First-principles data

Task: estimate the r2SCAN meta-GGA result for Sr₂TaN₃ [No. 36] (remark: signs depend on the cell's orientation).
Answer: linear electrooptic coefficient r33 (ionic term) 1.20 pm/V, linear electrooptic coefficient r23 (ionic term) -0.73 pm/V, linear electrooptic coefficient r42 (ionic term) -0.66 pm/V, linear electrooptic coefficient r13 (ionic term) -0.71 pm/V and linear electrooptic coefficient r51 (ionic term) -0.27 pm/V

Q: What does r2SCAN meta-GGA give for gamma-phosphorus(V) nitride (remark: signs depend on the cell's orientation)?
A: The linear electrooptic coefficient r33 (ionic term) is 0.94 pm/V, the linear electrooptic coefficient r23 (ionic term) is 1.27 pm/V, the linear electrooptic coefficient r42 (ionic term) is 1.06 pm/V, the linear electrooptic coefficient r51 (ionic term) is -0.25 pm/V and the linear electrooptic coefficient r13 (ionic term) is 0.81 pm/V.